Computed values

Calculations on the neutral V_F defect (site 2 of 3) in a sheet of AuCoF₆ (32-atom supercell, referenced to the pure elements) with PBEsol yield a formation energy of 1.99 eV.

With r2SCAN+D4, we obtain for the neutral Al_B defect in monoclinic Ga₂AlBAs₄ [Cm, #8] (48-atom supercell, referenced to the pure elements) a formation energy of -1.84 eV.

With BEEF-vdW, we obtain for orthorhombic Mg₆Pd₂AlGa [Pmm2, #25] (remark: doubtful: it relaxed to a cell whose proportions differ from the given one's by over 8%) a density of states within about 0.4 eV of the Fermi level of 0.345 states/eV per atom and an energy of mixing from Mg3PdGa and Mg3PdAl in the Pmmn structure of 1.116 meV/atom.

With PBEsol, we obtain for a (311) film of Li2O (about 14 Å thick, with Ag for the outermost Li) an ionization energy of 4.79 eV.